Calculations on a 2D sheet of hexagonal ordered InTe0.5Se0.5 (space group P63mc) (3-layer-thick film) with rev-vdW-DF2 (remark: doubtful) yield an ionization potential of 5.06 eV.
Calculations on trigonal Cd3Hg3S3Te2Se (space group P31m) with HSEsol (remark: doubtful: it includes the strain energy of another functional's geometry) yield an energy of mixing from CdHgSTe and CdHgSSe in the P3m1 structure of 0.495 meV/atom.